Q: What does PBEsol on HSE06 geometries give for the (O_N + V_B) complex in h-boron nitride in P6₃/mmc, No. 194 (at the measured lattice, charge -1, spin 1/2, about C2v symmetry, nucleus: B with 3 N at 1.44 to 1.46 Å, 3.8 Å from the atom with the most spin, mean of 2 alike)?
A: The a_iso(¹¹B) is 5.85 MHz, the ¹¹B anisotropic hyperfine constant b (A∥ = a + 2b) is 0.76 MHz, the CQ(¹¹B) is 3.41 MHz and the site spin magnetisation (Voronoi-cell integration) is 0.004 electrons.